Computed values

compound & case & functional & remark & result \\
\hline
otherwise hydrogen-terminated Si(001) 2x1 surface with non-rebonded SB-type steps & reaction Si2H6(g) → SiH3* + SiH3* (dissociative adsorption) at two neighbouring atoms of a step's edge (bare Si and bare Si), 4.73 nm² cell & transition-state theory on HSE06-D3(BJ)//r2SCAN+rVV10 & r2SCAN+rVV10 missed its lab check on barriers; a spin crossing wasn't calculated; its electronic state is in doubt & log10 of the rate in s⁻¹ per unoccupied site for gas-phase reactant at 1 Torr crossing the barrier at 400 °C 0.5; log10 of the rate in s⁻¹ per unoccupied site for gas-phase reactant at 1 Torr crossing the barrier at 600 °C 0.8; log10 of the rate in s⁻¹ per unoccupied site for gas-phase reactant at 1 Torr crossing the barrier at 800 °C 1.1; log10 of the rate in s⁻¹ per unoccupied site for gas-phase reactant at 1 Torr crossing the barrier at 1000 °C 1.3; log₁₀ of the first-order rate constant for reaction from the adsorbed state, in s⁻¹, at 400 °C 6.7; log₁₀ of the first-order rate constant for reaction from the adsorbed state, in s⁻¹, at 600 °C 7.8 \\
OH-terminated SiO2(101) (α-cristobalite, single silanols, 4.9 OH nm⁻²) & etch step (*O)3SiF + COF2(g) → (*O)2SiF2 + *OCOF (COF2 breaking the Si-O back bond), 1.63 nm² cell & transition-state theory on RPBE//r2SCAN+rVV10 & r2SCAN+rVV10 missed its lab check on barriers & log10 of the forward rate per vacant site (s⁻¹) from the gas at a reactant partial pressure of 1 Torr and 25 °C -36.5; log10 of the forward rate per vacant site (s⁻¹) from the gas at a reactant partial pressure of 1 Torr and 250 °C -20.5; log10 of the forward rate per vacant site (s⁻¹) from the gas at a reactant partial pressure of 1 Torr and 600 °C -11.8 \\
Si0.5Ge0.5(100)-(2×1), with one H on each dimer atom & etch step (*Ge)2(*SiH)GeF + HF(g) → (*Ge)2GeF2 + *SiH2 (HF breaking the Ge-Si dimer bond), 1.22 nm² cell & transition-state theory on r2SCAN+rVV10 & this method missed its lab check on barriers; one random arrangement of the alloy & base-10 logarithm of the forward rate per unoccupied site in s⁻¹, from the gas at 1 Torr, 25 °C -14.1; base-10 logarithm of the forward rate per unoccupied site in s⁻¹, from the gas at 1 Torr, 250 °C -6.7; base-10 logarithm of the forward rate per unoccupied site in s⁻¹, from the gas at 1 Torr, 600 °C -2.6; log10 of the first-order rate constant in s⁻¹ for reaction of the adsorbed reactant at 25 °C -11.8; log10 of the first-order rate constant in s⁻¹ for reaction of the adsorbed reactant at 250 °C -1.3; log10 of the first-order rate constant in s⁻¹ for reaction of the adsorbed reactant at 600 °C 4.3 \\
otherwise H-covered Ge(001) with a (2×1) reconstruction & reaction Si3H8(g) → SiH(SiH3)2* + H* (dissociative adsorption) at the two atoms of one dimer (bare Ge and bare Ge), 2.56 nm² cell & transition-state theory on RPBE//r2SCAN+rVV10 & r2SCAN+rVV10 missed its lab check on barriers & log10 of the rate in s⁻¹ per unoccupied site for gas-phase reactant at 1 Torr crossing the barrier at 300 °C -5.5; log10 of the rate in s⁻¹ per unoccupied site for gas-phase reactant at 1 Torr crossing the barrier at 400 °C -4.6; log10 of the rate in s⁻¹ per unoccupied site for gas-phase reactant at 1 Torr crossing the barrier at 500 °C -3.9 \\